Simulation summary

* LiPbSb (P4/nmm): r2SCAN+rVV10 normalized first moment of the occupied Sb 5p projected density of states about the VBM -2.15 eV
* BaSrSnBr6 (#102): r2SCAN+rVV10 normalized first moment of the occupied Br 4p projected density of states about the VBM -1.86 eV
* AsHSe2 (#2): r2SCAN+rVV10 normalized first moment of the occupied Se 4p projected density of states about the VBM -3.23 eV
* GaCrV3Se8 (#160): r2SCAN normalized first moment of the occupied V 3d projected density of states about the VBM -1.91 eV, per-atom electron population of the occupied Se(4p) states 4.5, normalized first moment of the occupied Se 4p projected density of states about the VBM -3.02 eV
* BaPbGeS4 (#11): r2SCAN+rVV10 normalized first moment of the occupied Ge 4s projected density of states about the VBM -9.92 eV, per-atom electron population of the occupied Ge(4p) states 2.2, per-atom electron population of the occupied S(3p) states 4.8, normalized first moment of the occupied S 3p projected density of states about the VBM -1.78 eV
* Ba2InGaS5 (#36): r2SCAN+rVV10 normalized first moment of the occupied Ga 4s projected density of states about the VBM -7.13 eV, per-atom electron population of the occupied Ga(4p) states 1.7, per-atom electron population of the occupied S(3p) states 5.0, normalized first moment of the occupied S 3p projected density of states about the VBM -1.60 eV
* CsYTe4 (P4/nbm): r2SCAN+rVV10 normalized first moment of the occupied Te 5p projected density of states about the VBM -3.01 eV
* BaAg2SiTe2Se2 (#5): r2SCAN+rVV10 normalized first moment of the occupied Te 5s projected density of states about the VBM -11.84 eV, per-atom electron population of the occupied Te(5p) states 4.7, normalized first moment of the occupied Te 5p projected density of states about the VBM -3.32 eV, per-atom electron population of the occupied Se(4p) states 4.8, normalized first moment of the occupied Se 4p projected density of states about the VBM -3.81 eV
* K3Ca2PaTe6 (#12): r2SCAN+rVV10 normalized first moment of the occupied Te 5s projected density of states about the VBM -9.53 eV, per-atom electron population of the occupied Te(5p) states 4.9, normalized first moment of the occupied Te 5p projected density of states about the VBM -1.09 eV
* Ba3LaInSe6 (#167): r2SCAN+rVV10 normalized first moment of the occupied In 5s projected density of states about the VBM -5.59 eV, per-atom electron population of the occupied In(5p) states 1.7, per-atom electron population of the occupied Se(4p) states 5.0, normalized first moment of the occupied Se 4p projected density of states about the VBM -1.37 eV
* C8H8Br2Pt (#14): r2SCAN+rVV10 normalized first moment of the occupied Br 4p projected density of states about the VBM -1.40 eV
* Ba4SnTe5 (#79): r2SCAN+rVV10 normalized first moment of the occupied Te 5s projected density of states about the VBM -9.60 eV, per-atom electron population of the occupied Te(5p) states 5.2, normalized first moment of the occupied Te 5p projected density of states about the VBM -1.17 eV
* CuMgPuSe3 (P21/m): r2SCAN normalized first moment of the occupied Se 4p projected density of states about the VBM -3.26 eV
* KBiZnSe3 (#11): r2SCAN+rVV10 normalized first moment of the occupied Zn 3d projected density of states about the VBM -6.42 eV, per-atom electron population of the occupied Se(4p) states 4.9, normalized first moment of the occupied Se 4p projected density of states about the VBM -1.85 eV
* GaMo4Te4Se4 (#216): r2SCAN normalized first moment of the occupied Te 5s projected density of states about the VBM -11.34 eV, per-atom electron population of the occupied Te(5p) states 4.2, normalized first moment of the occupied Te 5p projected density of states about the VBM -2.85 eV, per-atom electron population of the occupied Se(4p) states 4.2, normalized first moment of the occupied Se 4p projected density of states about the VBM -3.46 eV
* Rb3Al2As3 (P21/m): r2SCAN+rVV10 normalized first moment of the occupied As 4p projected density of states about the VBM -1.72 eV